(0001)-oriented rhombohedral Sc₄Ir₃ surface in R-3m, 14.6 Å film / r²SCAN+SOC / E_surf: 1.2 J m⁻²
(010)-oriented monoclinic CaIrO₄ surface in P2₁/c, 7.7 Å film / r²SCAN+D3(BJ)-ATM / largest local magnetic moment (spin contribution): 0.686 Bohr magnetons
(0001)-oriented rhombohedral YLuO₃ surface in R-3, 9.9 Å film / HSE06 / E_vac − E_CBM: 0.9 eV
monoclinic HfNbTa₆C₄ in Cm / r2SCAN / average distance between Nb and its 3 nearest neighbours: 2.186 Å / average distance between Hf and its 3 nearest neighbours: 2.252 Å
(11-20)-oriented rhombohedral LaIrAl₂ surface in R3m, 6.5 Å film / LDA / calculated Eg: 0.0 eV
(110)-oriented tetragonal Mg₂AuSn surface in P4/mmm, 11.5 Å film / r2SCAN (remark: doubtful) / density of states within about 0.2 eV of the Fermi energy: 0.379 states/eV per atom
Ti₂AlC MAX phase in P6₃/mmc, substitutional Zn on the Ti site, 1 in 16 / PBEsol / ΔE_sub: 3.2 eV
(010)-oriented orthorhombic Au₃In₂Sb surface in Cmcm, 3.7 Å film / HSEsol (remark: doubtful: it includes the strain energy of another functional's geometry) / E_surf: 0.6 J m⁻²
monoclinic Sr₂Ag₂ZrS₅ in C2/m, neutral Sr-site vacancy, 30-atom cell, from the pure elements / HSE06 (remark: doubtful: it includes the strain energy of another functional's geometry) / formation energy: 6.5 eV
cubic HfZrMoZn in F-43m / r²SCAN+SOC / density of states within about 0.2 eV of the Fermi energy: 0.820 states/eV per atom / average vF: 3.645 10⁵ m/s
(100)-oriented orthorhombic ordered Cd₀.₈Zn₀.₂S₀.₈Te₀.₂ surface in Imm2, 8.3 Å film / HSE06 / calculated Eg (direct): 1.759 eV
langasite-type Ca₃Al₃Si₂TaO₁₄, neutral O-site vacancy (next to 1 Al and 1 Si), 46-atom cell / B1WC / calculated largest eigenvalue gap in the neighborhood of the Fermi level: 4.741 eV / calculated gap between the highest occupied and lowest unoccupied levels: 4.741 eV
As4Se3 in R-3m / HSE06+D3(BJ) / calculated gap between the highest occupied and lowest unoccupied levels: 0.022 eV
(100)-oriented tetragonal Ti₂Ru surface in I4/mmm, 4.6 Å film / r2SCAN / density of states within about 0.2 eV of the Fermi energy: 1.318 states/eV per atom
FePd6Zn5 in C2/m / BEEF-vdW (remark: doubtful: it includes the strain energy of another functional's geometry) / ΔHf: -0.4 eV atom⁻¹
(101)-oriented tetragonal BaZnSe₂ surface in P4₂/m, 8.5 Å film / r2SCAN / calculated Eg: 2.7 eV